DFT results

[DFT-PBEsol] Cu2ZrTe3 in C2/m: lowest ω_opt(Γ) (< 0 if imaginary) = 41.81 1/cm
[DFT-r2SCAN] ZnSnAs2 in R3m: lowest ω_opt(Γ) (< 0 if imaginary) = 49.29 1/cm, isotropic average of the lattice thermal conductivity tensor at 300 K = 14.32 W/(m K), κL (⊥ c, 300 K) = 16.90 W/(m K), lattice thermal conductivity κL along c at 300 K = 9.157 W/(m K), isotropic average of the lattice thermal conductivity tensor at 300 K in the absence of isotopic disorder = 14.74 W/(m K); vs experiment: ZnSnAs2 (chalcopyrite, I-42d): thermal conductivity = 15 W/(m K) (300 K)
[DFT-r2SCAN] GaAl2As3 in P3m1, -1% biaxial strain in the (10-10) plane: lowest ω_opt(Γ) (< 0 if imaginary) = 57.15 1/cm, isotropic average of the lattice thermal conductivity tensor at 300 K = 48.06 W/(m K), κL (⊥ c, 300 K) = 53.11 W/(m K), lattice thermal conductivity κL along c at 300 K = 37.98 W/(m K), isotropic average of the lattice thermal conductivity tensor at 300 K in the absence of isotopic disorder = 48.65 W/(m K)
[PET-OMat-S (machine-learned potential)] MgYSn2 in P4/mmm, +2.25% shear strain between [001] and [110]: lowest ω_opt(Γ) (< 0 if imaginary) = 80.95 1/cm